protonolysis reaction ScBr₃(g) + HCl(g) → ScBr₂Cl(g) + HBr(g) by collision-limit rate theory on CCSD(T)//ωB97X-D3(BJ) (remark: the same calculation in ωB97M-V missed its lab check on rates; no saddle was found, and the real rate may be far lower) → log10 of an upper bound on the rate constant in cm³ molecule⁻¹ s⁻¹ (100 °C, high-pressure limit) -9.7, log10 of an upper bound on the rate constant in cm³ molecule⁻¹ s⁻¹ (200 °C, high-pressure limit) -9.6, log10 of an upper bound on the rate constant in cm³ molecule⁻¹ s⁻¹ (300 °C, high-pressure limit) -9.5, log10 of an upper bound on the rate constant in cm³ molecule⁻¹ s⁻¹ (400 °C, high-pressure limit) -9.5